Simulation summary

Within HSE, M-type holmium tantalate (remark: 4f levels left out) is found to have a calculated band gap of 5.74 eV.

Ca2VReO6 (space group P21/c) was studied in r²SCAN, where its density equals 6.11 g/cm³, its energy above competing phases equals 28 meV/atom, its cohesive energy equals 6.02 eV/atom and its states at Fermi level equals 0.09 per eV per atom.

Within r²SCAN, V3Os5Si (space group P3m1) is found to have a density of 15.54 g/cm³, an energy above competing phases of 71 meV/atom, a cohesive energy of 6.86 eV/atom and a states at Fermi level of 0.60 per eV per atom.

vanadyl hydroxide (space group Imm2) was studied in r2SCAN+rVV10, where its density equals 3.37 g/cm³, its energy above competing phases equals 3 meV/atom and its cohesive energy equals 4.90 eV/atom. When VO(OH)2 (duttonite, C2/c) is measured, the density is 3.24 g/cm³.

Within r²SCAN, potassium hexafluoronickelate(IV) (space group Fm-3m) is found to have a net magnetic moment of 0.00 μB per atom.

iron palladium (space group Cmmm) was studied in r²SCAN, where its density equals 9.81 g/cm³, its energy above competing phases equals 19 meV/atom, its cohesive energy equals 4.48 eV/atom and its states at Fermi level equals 0.67 per eV per atom.

Within HSE, TlCuTiSe3 (space group Cmcm) is found to have a volume of 22.7 Å³ per atom.

SrNi4PtSi3 (space group Cmcm) was studied in r²SCAN, where its net magnetic moment equals 0.00 μB per atom.

Within r²SCAN, HfNb2B2C (space group Cmmm) is found to have a volume of 12.0 Å³ per atom.

Within r²SCAN, barium hexaboride (space group Pm-3m) is found to have a net magnetic moment of 0.00 μB per atom.

Within r²SCAN, Na4ScO2F3 (space group R-3m) is found to have a volume of 11.8 Å³ per atom.

Within r2SCAN+rVV10, MnSbO4 (space group Cmmm) is found to have a density of 5.95 g/cm³, an energy above competing phases of -14 meV/atom and a cohesive energy of 4.79 eV/atom.